Computed values

Task: estimate the PBE+D3(BJ) result for PtTe2 (P-3m1).
Answer: min. optical phonon freq. at Γ (imag. as negative) 103.3 cm^-1

Task: estimate the PBEsol result for YNbO4 (Cmmm).
Answer: electron effective mass 0.82 mₑ